DFT results

Calculations on Au₆Cr₂Pd (No. 12) with r2SCAN meta-GGA yield an elastic constant (C44) of 58.4 GPa, an elastic constant (C55) of 46.2 GPa, an elastic constant (C66) of 57.1 GPa, an elastic constant (C15) of 6.7 GPa, an elastic constant (C25) of -3.0 GPa and an elastic constant (C35) of 7.1 GPa.

Calculations on CoSc₃Sn (No. 194) with r2SCAN meta-GGA yield an elastic constant (C11) of 121 GPa, an elastic constant (C12) of 36.3 GPa, an elastic constant (C13) of 44.6 GPa, an elastic constant (C33) of 149 GPa and an elastic constant (C44) of 49.9 GPa.

With r2SCAN meta-GGA, we obtain for low-cristobalite AlO₄P (No. 20) an elastic constant (C11) of 41.8 GPa, an elastic constant (C12) of 5.0 GPa, an elastic constant (C13) of -4.7 GPa, an elastic constant (C22) of 42.3 GPa, an elastic constant (C23) of -4.6 GPa and an elastic constant (C33) of 37.0 GPa.

Calculations on Ca4Al6CrO16 (I-4) with r2SCAN meta-GGA yield an elastic constant (C11) of 108 GPa, an elastic constant (C12) of 57.2 GPa, an elastic constant (C13) of 65.6 GPa, an elastic constant (C33) of 117 GPa, an elastic constant (C44) of 38.9 GPa and an elastic constant (C66) of 42.6 GPa.

Calculations on Al₉Pt₃Y₂ (No. 15) with r2SCAN meta-GGA yield an elastic constant (C11) of 254 GPa, an elastic constant (C12) of 85.5 GPa, an elastic constant (C13) of 67.0 GPa, an elastic constant (C22) of 257 GPa, an elastic constant (C23) of 63.1 GPa and an elastic constant (C33) of 214 GPa.

With r2SCAN+rVV10, we obtain for C₁₀H₈N₂O₄Zn (No. 2) an elastic constant (C24) of 8.1 GPa, an elastic constant (C25) of -0.7 GPa, an elastic constant (C26) of 0.7 GPa, an elastic constant (C34) of -8.4 GPa, an elastic constant (C35) of 2.6 GPa and an elastic constant (C36) of -1.9 GPa.

Calculations on BiSc4N3 (P63/mmc) with r2SCAN meta-GGA yield an elastic constant (C11) of 287 GPa, an elastic constant (C12) of 94.8 GPa, an elastic constant (C13) of 67.7 GPa, an elastic constant (C33) of 256 GPa and an elastic constant (C44) of 75.5 GPa.

Calculations on Al₂MgSe₃Te (No. 1) with r2SCAN+rVV10 yield an elastic constant (C44) of 31.1 GPa, an elastic constant (C55) of 31.5 GPa, an elastic constant (C66) of 25.5 GPa, an elastic constant (C14) of 1.2 GPa, an elastic constant (C15) of -3.4 GPa and an elastic constant (C16) of 3.2 GPa.

Calculations on SrBr2 (P4/n) with r2SCAN+rVV10 yield an elastic constant (C11) of 55.6 GPa, an elastic constant (C12) of 21.4 GPa, an elastic constant (C13) of 16.2 GPa, an elastic constant (C33) of 37.4 GPa, an elastic constant (C44) of 13.6 GPa and an elastic constant (C66) of 15.4 GPa.

With r2SCAN meta-GGA, we obtain for Y4NiSeS2 (P2/m) an elastic constant (C46) of 16.4 GPa.

Calculations on Ag₃CuF₆ (No. 14) with r2SCAN meta-GGA yield an elastic constant (C11) of 89.8 GPa, an elastic constant (C12) of 80.6 GPa, an elastic constant (C13) of 65.0 GPa, an elastic constant (C22) of 99.0 GPa, an elastic constant (C23) of 68.7 GPa and an elastic constant (C33) of 96.6 GPa.

Calculations on GaNiPt (No. 12) with r2SCAN meta-GGA yield an elastic constant (C11) of 276 GPa, an elastic constant (C12) of 189 GPa, an elastic constant (C13) of 146 GPa, an elastic constant (C22) of 271 GPa, an elastic constant (C23) of 154 GPa and an elastic constant (C33) of 308 GPa.

Calculations on MoPd₂Zn (No. 123) with r2SCAN meta-GGA yield an elastic constant (C11) of 358 GPa, an elastic constant (C12) of 84.6 GPa, an elastic constant (C13) of 152 GPa, an elastic constant (C33) of 279 GPa, an elastic constant (C44) of 117 GPa and an elastic constant (C66) of 59.1 GPa.

With r2SCAN meta-GGA, we obtain for BaGa₂Mg₃ (No. 12) an elastic constant (C44) of 28.6 GPa, an elastic constant (C55) of 29.9 GPa, an elastic constant (C66) of 34.7 GPa, an elastic constant (C15) of -5.6 GPa, an elastic constant (C25) of 0.5 GPa and an elastic constant (C35) of 5.0 GPa.

With r2SCAN+rVV10, we obtain for Al₂Cl₆OSn (No. 14) an elastic constant (C46) of -0.5 GPa.

With r2SCAN meta-GGA, we obtain for AlBa₂O₅Y (No. 14) an elastic constant (C11) of 144 GPa, an elastic constant (C12) of 44.0 GPa, an elastic constant (C13) of 50.7 GPa, an elastic constant (C22) of 196 GPa, an elastic constant (C23) of 61.5 GPa and an elastic constant (C33) of 168 GPa.

With r2SCAN meta-GGA, we obtain for Cu3Sn (I4/mmm) an elastic constant (C11) of 161 GPa, an elastic constant (C12) of 109 GPa, an elastic constant (C13) of 109 GPa, an elastic constant (C33) of 162 GPa, an elastic constant (C44) of 60.0 GPa and an elastic constant (C66) of 54.9 GPa.

With r2SCAN meta-GGA, we obtain for As₃GaRh₄Sr₂ (No. 115) an elastic constant (C11) of 170 GPa, an elastic constant (C12) of 83.3 GPa, an elastic constant (C13) of 102 GPa, an elastic constant (C33) of 177 GPa, an elastic constant (C44) of 56.1 GPa and an elastic constant (C66) of 39.7 GPa.

With r2SCAN+U, we obtain for Mg₅MnO₆ (No. 12) an elastic constant (C46) of -20.4 GPa.

With r2SCAN meta-GGA, we obtain for InRh₅Sc₄ (No. 123) an elastic constant (C11) of 248 GPa, an elastic constant (C12) of 114 GPa, an elastic constant (C13) of 102 GPa, an elastic constant (C33) of 264 GPa, an elastic constant (C44) of 63.1 GPa and an elastic constant (C66) of 70.8 GPa.

Calculations on CuNi₃ (No. 65) with r2SCAN meta-GGA yield an elastic constant (C11) of 344 GPa, an elastic constant (C12) of 174 GPa, an elastic constant (C13) of 92.3 GPa, an elastic constant (C22) of 271 GPa, an elastic constant (C23) of 168 GPa and an elastic constant (C33) of 366 GPa.

Calculations on C₇H₇IO₂ (No. 4) with r2SCAN+rVV10 yield an elastic constant (C46) of 3.0 GPa.

Calculations on C₂Mg₃Y₉ (No. 164) with r2SCAN meta-GGA yield an elastic constant (C11) of 101 GPa, an elastic constant (C12) of 36.7 GPa, an elastic constant (C13) of 23.7 GPa, an elastic constant (C33) of 112 GPa, an elastic constant (C44) of 22.1 GPa and an elastic constant (C14) of -15.2 GPa.

With r2SCAN meta-GGA, we obtain for Al₂BaGaMg (No. 44) an elastic constant (C11) of 85.8 GPa, an elastic constant (C12) of 27.3 GPa, an elastic constant (C13) of 28.7 GPa, an elastic constant (C22) of 93.5 GPa, an elastic constant (C23) of 32.0 GPa and an elastic constant (C33) of 85.3 GPa.

With r2SCAN meta-GGA, we obtain for NbV₆W (No. 38) an elastic constant (C44) of 33.0 GPa, an elastic constant (C55) of 70.7 GPa and an elastic constant (C66) of 34.6 GPa.

Calculations on AgMgTe₃Y (No. 11) with r2SCAN+rVV10 yield an elastic constant (C44) of 18.9 GPa, an elastic constant (C55) of 22.0 GPa, an elastic constant (C66) of 30.8 GPa, an elastic constant (C15) of -4.7 GPa, an elastic constant (C25) of -2.6 GPa and an elastic constant (C35) of -9.2 GPa.

With r2SCAN+rVV10, we obtain for AgSe₈Zr₄ (No. 166) an elastic constant (C11) of 116 GPa, an elastic constant (C12) of 32.4 GPa, an elastic constant (C13) of 20.9 GPa, an elastic constant (C33) of 43.5 GPa, an elastic constant (C44) of 7.4 GPa and an elastic constant (C14) of -3.3 GPa.

With r2SCAN+rVV10, we obtain for C₁₁H₁₁N₃S₂ (No. 2) an elastic constant (C11) of 18.0 GPa, an elastic constant (C12) of 8.4 GPa, an elastic constant (C13) of 9.8 GPa, an elastic constant (C22) of 24.6 GPa, an elastic constant (C23) of 12.1 GPa and an elastic constant (C33) of 21.5 GPa.

Calculations on BaCaGeS₄ (No. 11) with r2SCAN+rVV10 (remark: elastically unstable) yield an elastic constant (C44) of 18.8 GPa, an elastic constant (C55) of 30.1 GPa, an elastic constant (C66) of -2.9 GPa, an elastic constant (C15) of -15.5 GPa, an elastic constant (C25) of 1.1 GPa and an elastic constant (C35) of 7.8 GPa.

Calculations on CdNi₄Y (No. 216) with r2SCAN meta-GGA yield an elastic constant (C11) of 220 GPa, an elastic constant (C12) of 107 GPa and an elastic constant (C44) of 75.4 GPa.

Calculations on Fe5Co6Ga (Immm) with r2SCAN meta-GGA yield an elastic constant (C44) of 151 GPa, an elastic constant (C55) of 80.2 GPa and an elastic constant (C66) of 152 GPa.

Calculations on Mg₆SSe₅ (No. 12) with r2SCAN meta-GGA yield an elastic constant (C44) of 46.6 GPa, an elastic constant (C55) of 46.7 GPa, an elastic constant (C66) of 48.2 GPa, an elastic constant (C15) of 2.4 GPa, an elastic constant (C25) of -2.6 GPa and an elastic constant (C35) of 0.0 GPa.